{"formula": "ordered Ga0.4Al0.6P0.4As0.6", "sg": "Cm", "xc": "MACE-MPA-0+D3(BJ) (machine-learned potential)", "energy of formation [eV/atom]": -0.4}
{"formula": "GdTl9S6", "sg": "I4/m", "xc": "PBE+U", "energy of formation [eV/atom]": -0.8}
{"formula": "Li2MgSn", "sg": "Fm-3m", "xc": "MS2", "energy of formation [eV/atom]": -0.4}
{"formula": "BaSr2Co3O6", "sg": "P6322", "xc": "PBE+U", "energy of formation [eV/atom]": -2.0}
{"formula": "Co6PtNi", "sg": "P-6m2", "xc": "LDA", "remark": "doubtful: it includes the strain energy of another functional's geometry", "energy of formation [eV/atom]": 0.0}
{"formula": "VMoS5", "sg": "I4mm", "xc": "PET-OMat-S (machine-learned potential)", "energy of formation [eV/atom]": -0.2}
{"formula": "W2Mo2Se7Te", "sg": "Pm", "xc": "r2SCAN+rVV10", "remark": "doubtful: it includes the strain energy of another functional's geometry", "energy of formation [eV/atom]": -0.6}
{"formula": "CrFeP2", "sg": "P-3m1", "xc": "PBEsol", "energy of formation [eV/atom]": -0.6}
{"formula": "Fe3Pt5", "sg": "Pm", "xc": "r2SCAN", "remark": "doubtful: it includes the strain energy of another functional's geometry", "energy of formation [eV/atom]": -0.2}
{"formula": "CoTiAl2", "sg": "P4/mmm", "xc": "PET-OMat-S (machine-learned potential)", "energy of formation [eV/atom]": -0.5}
{"formula": "rutile HfO2", "xc": "r2SCAN", "energy of formation [eV/atom]": -3.9, "experimental value": "HfO2 (phase not stated): formation enthalpy -273.6 kcal/mol (298.15 K, combustion calorimetry)"}
{"formula": "ordered In0.5Al0.5N", "sg": "P3m1", "xc": "PBE", "energy of formation [eV/atom]": -0.5}
{"formula": "Pt6AgIn", "sg": "P4/mmm", "xc": "PBEsol", "energy of formation [eV/atom]": -0.2}
{"formula": "Ti2TaCo3", "sg": "Cm", "xc": "r2SCAN", "remark": "doubtful: it includes the strain energy of another functional's geometry", "energy of formation [eV/atom]": 0.0}
{"formula": "ZrNb5N6", "sg": "C2/m", "xc": "PBEsol", "energy of formation [eV/atom]": -1.3}
{"formula": "CoGe", "sg": "F-43m", "xc": "PBE", "energy of formation [eV/atom]": 0.5}
{"formula": "In4SbN3", "sg": "P-43m", "xc": "LDA", "energy of formation [eV/atom]": 0.2}
{"formula": "Mg10TlGa", "sg": "C2", "xc": "PBE", "energy of formation [eV/atom]": 0.0}
{"formula": "TaNbSe5", "sg": "I4mm", "xc": "PBEsol", "energy of formation [eV/atom]": -0.2}
{"formula": "HgZnAsI", "sg": "P3m1", "xc": "PBEsol+D3(BJ)", "energy of formation [eV/atom]": -0.1}
{"formula": "ordered Mg0.5Cd0.5Se0.25Te0.75", "sg": "Amm2", "xc": "PET-MAD-S 1.6 (machine-learned potential)", "energy of formation [eV/atom]": -0.9}
{"formula": "calcite-type TiBO3", "xc": "TPSS", "remark": "doubtful: it includes the strain energy of another functional's geometry", "energy of formation [eV/atom]": -2.6}
{"formula": "CdSn5S6", "sg": "Cmm2", "xc": "PBEsol", "remark": "doubtful: it includes the strain energy of another functional's geometry", "energy of formation [eV/atom]": -0.4}
{"formula": "Ga5AlP2As4", "sg": "R3", "xc": "MACE-MPA-0 (machine-learned potential)", "energy of formation [eV/atom]": -0.4}
{"formula": "Hf2ZrCN2", "sg": "Imm2", "xc": "PBEsol", "remark": "doubtful: it includes the strain energy of another functional's geometry", "energy of formation [eV/atom]": -1.7}
{"formula": "B20 NiSi", "sg": "P213", "xc": "r2SCAN", "remark": "doubtful: it includes the strain energy of another functional's geometry", "energy of formation [eV/atom]": -0.3, "experimental value": "NiSi (Pnma): formation enthalpy -89.6 kJ/mol (298 K)"}
{"formula": "Ag2SiO3", "sg": "Cmcm", "xc": "PBE", "remark": "doubtful: it includes the strain energy of another functional's geometry", "energy of formation [eV/atom]": -1.4}
{"formula": "In4Se3S", "sg": "P3m1", "xc": "PBE+D3(BJ)", "energy of formation [eV/atom]": -0.5}
{"formula": "Be5Sc", "sg": "P6/mmm", "xc": "PBE", "energy of formation [eV/atom]": -0.2}
{"formula": "cubic Laves phase LaAl2", "sg": "Fd-3m", "xc": "PET-MAD-S 1.6 (machine-learned potential)", "energy of formation [eV/atom]": -0.5, "experimental value": "formation enthalpy -36 kcal/mol (298 K)"}
{"formula": "KLaRu2O6", "sg": "P4/mmm", "xc": "PBE", "energy of formation [eV/atom]": -1.7}
{"formula": "Al4C2Sn", "sg": "R3m", "xc": "r2SCAN", "remark": "doubtful: it includes the strain energy of another functional's geometry", "energy of formation [eV/atom]": 0.0}